Simulation summary

formula & case & theory & remark & result \\
\hline
gaseous SbCl5 & name: antimony pentachloride & ωB97M-V//ωB97X-D3(BJ) & - & change in cation energy upon geometry optimization from the neutral structure -1.07 eV; energy change of the anion on relaxation from the neutral geometry -1.07 eV \\
gaseous Te(OEt)2 & name: diethoxotellurium & ωB97M-V//ωB97X-D3(BJ) & - & change in cation energy upon geometry optimization from the neutral structure -0.37 eV \\
gaseous B(NHMe)3 & name: tris(methylamino)borane & ωB97M-V//ωB97X-D3(BJ) & - & change in cation energy upon geometry optimization from the neutral structure -0.18 eV \\
gaseous SiPh & name: phenylsilicon & ωB97M-V//ωB97X-D3(BJ) & - & change in cation energy upon geometry optimization from the neutral structure -0.19 eV; energy change of the anion on relaxation from the neutral geometry -0.04 eV \\
gaseous SiCl2(SH) & name: dichloro(sulfanyl)silicon & ωB97M-V//ωB97X-D3(BJ) & - & change in cation energy upon geometry optimization from the neutral structure -1.23 eV; energy change of the anion on relaxation from the neutral geometry -0.98 eV \\
gaseous PEt2 & name: diethylphosphorus & ωB97M-V//ωB97X-D3(BJ) & - & change in cation energy upon geometry optimization from the neutral structure -0.50 eV; energy change of the anion on relaxation from the neutral geometry -0.11 eV \\
gaseous SiMe3(iBu) & name: isobutyltrimethylsilane & ωB97M-V//ωB97X-D3(BJ) & - & change in cation energy upon geometry optimization from the neutral structure -0.98 eV \\
gaseous BMe(NEt2) & name: (diethylamido)(methyl)boron & ωB97M-V//ωB97X-D3(BJ) & - & change in cation energy upon geometry optimization from the neutral structure -1.43 eV \\
gaseous GaMe2(NEtMe) & name: (ethylmethylamido)dimethylgallium & ωB97M-V//ωB97X-D3(BJ) & - & change in cation energy upon geometry optimization from the neutral structure -0.44 eV \\
gaseous MoCpCl(CO)2 & name: dicarbonylchloro(cyclopentadienyl)molybdenum & ωB97M-V//ωB97X-D3(BJ) & a ground state's spin is unsure & change in cation energy upon geometry optimization from the neutral structure -0.42 eV; energy change of the anion on relaxation from the neutral geometry -0.29 eV \\
gaseous GeMe2(OH)2 & name: dihydroxydimethylgermane & ωB97M-V//ωB97X-D3(BJ) & - & change in cation energy upon geometry optimization from the neutral structure -0.85 eV \\
gaseous WCl4(OH) & name: tetrachloro(hydroxo)tungsten & ωB97M-V//ωB97X-D3(BJ) & - & change in cation energy upon geometry optimization from the neutral structure -0.32 eV; energy change of the anion on relaxation from the neutral geometry -0.32 eV \\
gaseous IrF5 & name: iridium pentafluoride & ωB97M-V//ωB97X-D3(BJ) & - & change in cation energy upon geometry optimization from the neutral structure -0.32 eV; energy change of the anion on relaxation from the neutral geometry -0.49 eV \\
gaseous MoO2(OMe) & name: methoxodioxomolybdenum & ωB97M-V//ωB97X-D3(BJ) & - & change in cation energy upon geometry optimization from the neutral structure -0.34 eV; energy change of the anion on relaxation from the neutral geometry -0.21 eV \\
gaseous FeH2(CO)2 & name: dicarbonyldihydridoiron & ωB97M-V//ωB97X-D3(BJ) & - & energy change of the cation on relaxation from the neutral geometry (with rearrangement) -2.63 eV \\
gaseous HfCl3(SMe) & name: trichloro(methanethiolato)hafnium & ωB97M-V//ωB97X-D3(BJ) & - & change in cation energy upon geometry optimization from the neutral structure -0.53 eV; energy change of the anion on relaxation from the neutral geometry -0.51 eV \\